| compound | symmetry | case | theory | ionization potential [eV] |
|---|---|---|---|---|
| Cs2RbMnO4 | Imm2 | (100) surface, 12.5 Å film | DFT (r2SCAN) | 3.17 |
| KSrRhH6 (potassium strontium rhodium hydride) | F-43m | (110) surface plane, 8.1-Å-thick slab | r2SCAN+D3(BJ)-ATM | 5.16 |